[harmonic transition-state theory on r2SCAN+rVV10//rev-vdW-DF2] Ti(CH3CH(CH3)O)(NH2)* + H* → Ti(NH2)* + CH3CH(CH3)OH* on the N/Ti-terminated TiN(100) surface (remark: the same calculation in rev-vdW-DF2 missed its lab check on barriers): log10 of the forward rate constant in s⁻¹ (200 °C, per site at unit coverages) = -15.3, log10 of the forward rate constant in s⁻¹ (300 °C, per site at unit coverages) = -10.3, log10 of the forward rate constant in s⁻¹ (400 °C, per site at unit coverages) = -6.8, log10 of the backward rate constant in s⁻¹ (300 °C, per site at unit coverages) = 9.6